{"compound": "Sc2CrH6", "space_group": "Fm-3m", "system": "(111) surface, 3.7 Å film", "method": "HISS", "remark": "doubtful: it includes the strain energy of another functional's geometry", "surface energy [J/m²]": 1.05}
{"compound": "trigonal Y2HfN3(11-20) surface", "space_group": "P-3m1, no. 164", "system": "d_slab = 10.0 Å", "method": "DFT (r2SCAN)", "surface energy [J/m²]": 2.52}
{"compound": "monoclinic Co2Pt2NiAl(010) surface", "space_group": "C2/m, no. 12", "system": "d_slab = 7.4 Å", "method": "DFT-PBEsol", "surface energy [J/m²]": 2.40}
{"compound": "tetragonal TaWN(100) surface", "space_group": "P4/nmm, no. 129", "system": "d_slab = 7.7 Å", "method": "r2SCAN+SOC", "surface energy [J/m²]": 3.66}
{"compound": "Zr2Ni2Sn", "space_group": "P42/mnm", "system": "(100) surface, 7.0 Å film", "method": "HSEsol", "remark": "doubtful: it includes the strain energy of another functional's geometry", "surface energy [J/m²]": 2.17}
{"compound": "hexagonal Ca2Pd3Sb(10-10) surface", "space_group": "P63/mmc, no. 194", "system": "d_slab = 14.5 Å", "method": "DFT (r2SCAN)", "surface energy [J/m²]": 1.04}
{"compound": "NiCu3", "space_group": "P-6m2", "system": "(11-20) surface, 3.7 Å film", "method": "EAM (force field)", "surface energy [J/m²]": 2.48}
{"compound": "tetragonal Mg3TaPd4(110) surface", "space_group": "P4/mmm, no. 123", "system": "d_slab = 4.1 Å", "method": "MACE-MPA-0 (machine-learned potential)", "surface energy [J/m²]": 1.32}
{"compound": "LaRuGe", "space_group": "P4/nmm", "system": "(100) surface, 17.2 Å film", "method": "PET-OMat-S (machine-learned potential)", "surface energy [J/m²]": 1.05}
{"compound": "rhombohedral Mo2Ru4CuAl(11-20) surface", "space_group": "R-3m, no. 166", "system": "d_slab = 4.3 Å", "method": "SevenNet-l3i5 (machine-learned potential)", "surface energy [J/m²]": 2.11}
{"compound": "orthorhombic BaPdS2(110) surface", "space_group": "Cmcm, no. 63", "system": "d_slab = 17.0 Å", "method": "HSEsol", "remark": "doubtful: it includes the strain energy of another functional's geometry", "surface energy [J/m²]": 0.39}
{"compound": "monoclinic Y3CoTe(110) surface", "space_group": "P21/m, no. 11", "system": "d_slab = 13.8 Å", "method": "MACE-MPA-0 (machine-learned potential)", "surface energy [J/m²]": 0.92}
{"compound": "monoclinic BaScAuS3(010) surface", "space_group": "P21/m, no. 11", "system": "d_slab = 7.8 Å", "method": "HISS", "remark": "doubtful: it includes the strain energy of another functional's geometry", "surface energy [J/m²]": 0.39}
{"compound": "BaPtTe", "space_group": "P63/mmc", "system": "(11-20) surface, 6.9 Å film", "method": "DFT-PBEsol", "surface energy [J/m²]": 0.66}
{"compound": "tetragonal TiVGe(001) surface", "space_group": "I4/mmm, no. 139", "system": "d_slab = 6.9 Å", "method": "DFT-PBEsol", "surface energy [J/m²]": 1.78}
{"compound": "orthorhombic Sc6NiGa5(010) surface", "space_group": "Cmmm, no. 65", "system": "d_slab = 6.9 Å", "method": "r2SCAN+rVV10", "remark": "doubtful: it includes the strain energy of another functional's geometry", "surface energy [J/m²]": 1.44}
{"compound": "tetragonal ordered In0.5Ga0.5Bi(110) surface", "space_group": "I-42d, no. 122", "system": "d_slab = 4.6 Å", "method": "PET-MAD-S 1.6 (machine-learned potential)", "surface energy [J/m²]": 0.33}
{"compound": "La6AgGa", "space_group": "I4/mmm", "system": "(100) surface, 13.3 Å film", "method": "DFT (r2SCAN)", "surface energy [J/m²]": 0.70}
{"compound": "GdLuO3", "space_group": "Pnma", "system": "(001) surface, 11.2 Å film", "method": "MACE-MPA-0 (machine-learned potential)", "surface energy [J/m²]": 1.35}
{"compound": "tetragonal Nb5Pd2(100) surface", "space_group": "I4/mmm, no. 139", "system": "d_slab = 8.2 Å", "method": "MS-PBEl", "remark": "doubtful: it includes the strain energy of another functional's geometry", "surface energy [J/m²]": 2.43}
{"compound": "tetragonal BaZnIn3(100) surface", "space_group": "I4mm, no. 107", "system": "d_slab = 4.7 Å", "method": "SCAN+rVV10", "remark": "doubtful: it includes the strain energy of another functional's geometry", "surface energy [J/m²]": 0.77}
{"compound": "tetragonal Ti5WRu4(110) surface", "space_group": "P4/mmm, no. 123", "system": "d_slab = 8.6 Å", "method": "hybrid DFT (HSE06)", "remark": "doubtful: it includes the strain energy of another functional's geometry", "surface energy [J/m²]": 3.04}
{"compound": "LaNiAl4Ge2", "space_group": "R-3m", "system": "(10-10) surface, 5.9 Å film", "method": "DFT (r2SCAN)", "surface energy [J/m²]": 1.47}
{"compound": "Ruddlesden-Popper Sr2TiO4", "space_group": "I4/mmm", "system": "(001) surface, 12.5 Å film", "method": "TPSS", "remark": "doubtful: it includes the strain energy of another functional's geometry", "surface energy [J/m²]": 0.61}
{"compound": "NbRu3Ge2", "space_group": "P4/mmm", "system": "(101) surface, 8.6 Å film", "method": "optB88-vdW", "remark": "doubtful: it includes the strain energy of another functional's geometry", "surface energy [J/m²]": 1.92}
{"compound": "hexagonal RhAl3(11-20) surface", "space_group": "P63/mmc, no. 194", "system": "d_slab = 6.4 Å", "method": "DFT-PBEsol", "surface energy [J/m²]": 1.41}
{"compound": "orthorhombic CaPtGe(100) surface", "space_group": "Imm2, no. 44", "system": "d_slab = 6.5 Å", "method": "PET-OMAD-S (machine-learned potential)", "surface energy [J/m²]": 1.11}
{"compound": "CdInPSe", "space_group": "R3m", "system": "(11-20) surface, 8.4 Å film", "method": "vdW-DF", "remark": "doubtful: it includes the strain energy of another functional's geometry", "surface energy [J/m²]": 0.47}
{"compound": "cubic CaScZnGa(110) surface", "space_group": "F-43m, no. 216", "system": "d_slab = 12.2 Å", "method": "hybrid DFT (HSE06)", "remark": "doubtful: it includes the strain energy of another functional's geometry", "surface energy [J/m²]": 0.90}
{"compound": "cubic MgPdAuZn(110) surface", "space_group": "F-43m, no. 216", "system": "d_slab = 6.6 Å", "method": "PET-OMat-S (machine-learned potential)", "surface energy [J/m²]": 0.86}
{"compound": "monoclinic cesium tin trichloride(001) surface", "system": "d_slab = 23.0 Å", "method": "DFT (LDA)", "remark": "doubtful: it includes the strain energy of another functional's geometry", "surface energy [J/m²]": 0.15}
{"compound": "rhombohedral RhPt2Zn(11-20) surface", "space_group": "R-3m, no. 166", "system": "d_slab = 9.6 Å", "method": "r2SCAN+D3(BJ)", "remark": "doubtful: it includes the strain energy of another functional's geometry", "surface energy [J/m²]": 2.46}